First-principles data

According to DFT-HSE06, the hexagonal Ga₄Sc₃Ge₂ (10-10) surface (space group #189) (5.9 Å slab) has a computed band gap of 0.00 eV.
At the DFT-HSE06 level, the tetragonal AgSr₈ (100) surface (space group #139) (13.7 Å slab) shows a computed band gap of 0.00 eV.
At the HSE12s level, the tetragonal TaHfC₂ (100) surface (space group #129) (9.6 Å slab) shows a computed band gap of 0.00 eV.
According to DFT-PBEsol, Sr2TeSeV4O16 (space group C2/m) has a computed band gap of 1.55 eV.
At the DFT (LDA) level, Ni10Al2SeS3 (space group Amm2) shows a computed band gap of 0.00 eV.
At the M08-SO level, monoclinic Cs₃PSe₂S (space group #8) shows a computed band gap of 4.54 eV.
According to MS0, monoclinic FeZrScSiGe (space group #8) has a computed band gap of 0.00 eV.
According to AM05, monoclinic Sc₄La₂As₂S (space group #8) has a computed band gap of 0.00 eV.
According to mBJ, tetragonal ordered InAs₀.₈Sb₀.₂ (space group #82) has a computed band gap of 0.45 eV.
According to PBEsol+U+SOC, tetragonal Rh₂DySi₂ (space group #139) has a computed band gap of 0.00 eV.
According to HSE12, the hexagonal GaV₄GeC₂ (11-20) surface (space group #187) (4.4 Å slab) has a computed band gap of 0.00 eV.
According to HISS, tetragonal MnCaSb₂ (space group #129) (remark: not the ground state) has a computed band gap of 0.00 eV.
According to HSE03, the cubic AlW₄Se₈ (001) surface (space group #216) (15.2 Å slab) has a computed band gap of 0.00 eV.
At the DFT-HSE06 level, monoclinic In₃NAsSb (space group #8) shows a computed band gap of 0.00 eV.
According to DFT-HSE06, HfCoNiGa (space group F-43m) has a computed band gap of 0.00 eV.
According to DFT-PBEsol, the tetragonal Cu₈P (100) surface (space group #139) (11.3 Å slab) has a computed band gap of 0.00 eV.
At the DFT-r2SCAN level, the tetragonal ZnLaCa (100) surface (space group #107) (9.0 Å slab) shows a computed band gap of 0.00 eV.
At the DFT-HSE06 level, the monoclinic Ni₈PtCo₄ (100) surface (space group #12) (11.7 Å slab) shows a computed band gap of 0.00 eV.
At the OFR2 level, monoclinic Al₂B₂N₃As (space group #8) shows a computed band gap of 0.00 eV.
According to DFT-HSE06, the monoclinic Zn₆Au₂Pd (100) surface (space group #12) (4.2 Å slab) has a computed band gap of 0.00 eV.
At the HSE12s level, a slab model of the (001) surface of HfCdF₆ (with a thickness of about 8 Å) shows a computed band gap of 8.10 eV.
According to rVV10, a sheet of TaSnS4 (space group C2/m) (1 layer) has a computed band gap of 0.00 eV.
At the HISS level, a sheet of MoTlOI4 (space group C2) (3 layers) (remark: not the ground state) shows a computed band gap of 1.41 eV.
According to HSE12, the (100) surface of TiTa (space group Cmmm) (9.3 Å film) has a computed band gap of 0.00 eV.